DFT (PBE) run on Bi₂Te₂Se, 2D form finished: IP = 4.82 eV
PET-OMAD-S (machine-learned potential) run on B₅P₃AsSb [R3m] finished: softest optical mode frequency at q = 0 (negative if unstable) = 82.17 cm⁻¹
SevenNet-l3i5 (machine-learned potential) run on CSi₉ [I-4m2] finished: mean atomic volume = 18.3 A^3/atom
DFT (PBE) run on In₃As₂Sb [P3m1] (remark: doubtful: it includes the strain energy of another functional's geometry) finished: formation energy from the elements = -0.18 eV per atom
GW (G0W0@PBE) run on H₂Sb₂HfO₆ [P-3m1] finished: calculated minimum vertical band gap = 4.841 eV
GFN1-xTB (tight binding) run on WNbS₄ [P-6m2], -1% biaxial strain parallel to (0001) finished: softest optical mode frequency at q = 0 (negative if unstable) = 14.70 cm⁻¹
PET-OMAD-S (machine-learned potential) run on ordered AlSb₀.₇₅As₀.₂₅ [Amm2], -0.8% biaxial strain parallel to (001) (remark: without LO-TO splitting) finished: highest-frequency Γ mode without LO–TO splitting = 351 cm⁻¹
PET-OMat-S (machine-learned potential) run on Si₂GeO₆ [C222], ε = +2.4% along [100], all other strain components zero finished: E_strain = 5.075 meV/atom, uniaxial tensile stress (negative in compression) = 4.485 GPa
r2SCAN meta-GGA run on W3MoS7Se [P3m1], -1.5% uniaxial strain along [1-100], other dimensions held (remark: doubtful) finished: me* = 0.55 m0
DFT (PBE) run on GeSi2C3 [Cm] finished: calculated VBM–CBM gap = 0.00 eV
DFT (PBE) run on ZnHg₂Te₃ [C2] (remark: without LO-TO splitting) finished: highest-frequency Γ mode without LO–TO splitting = 183 cm⁻¹
DFT (PBEsol) run on TaSbO₅ [Pm], -1.5% biaxial strain parallel to (001) finished: mean atomic volume = 13.5 A^3/atom
DFT (PBE) run on Sr2HfPbO6 [P4/mmm] (remark: doubtful: it includes the strain energy of another functional's geometry) finished: formation energy from the elements = -2.43 eV per atom
DFT (PBE) run on Co₃V₃C [Fd-3m] finished: mean atomic volume = 10.9 A^3/atom
r2SCAN meta-GGA run on BiSrSbO₆ [P312], external pressure of 20 GPa finished: softest optical mode frequency at q = 0 (negative if unstable) = 11.50 cm⁻¹, ⟨ε∞⟩ = 3.797, polarization-averaged long-wavelength refractive index = 1.949, optical anisotropy Δn (ne − no) = -0.207
PBE0@PBE run on orthorhombic zinc silicon nitride finished: calculated minimum vertical band gap = 5.908 eV
SCAN run on Sn₂GeSeTe₂ [P-3m1] (remark: without LO-TO splitting) finished: highest-frequency Γ mode without LO–TO splitting = 154 cm⁻¹
r2SCAN meta-GGA run on Sn₂Cu₂Th [P4/nmm], ε_biax = +2% in the (001) plane, all other strains zero (remark: doubtful) finished: density of states within about 0.2 eV of the Fermi energy = 0.309 states/eV per atom
DFT (PBEsol) run on AgNa₃S₂ [Ibam], +0.5% biaxial strain parallel to (001) finished: calculated VBM–CBM gap = 2.20 eV
r2SCAN meta-GGA run on Sn₃SeTe₂ [P-3m1] finished: mean atomic volume = 30.5 A^3/atom
r2SCAN meta-GGA run on InYBa₂Se₅ [Cmc2₁], +3% biaxial strain parallel to (001) finished: distance from selenium to the furthest atom in its first coordination sphere = 2.990 Å, ε⊥ (normal to the (001) plane) = -2.776 %
DFT (PBEsol) run on ScFeBi₂O₆ [P4/mmm] finished: softest optical mode frequency at q = 0 (negative if unstable) = -200.7 cm⁻¹
GFN1-xTB (tight binding) run on ordered Zr₀.₅Ti₀.₅SSe, 2D form, in-plane uniaxial ε = +2%, ⊥ shortest lattice translation, other dimensions kept constant finished: calculated VBM–CBM gap = 0.22 eV
PET-OMat-S (machine-learned potential) run on Ac₃Si [P6₃/mmc] finished: compression modulus = 38 GPa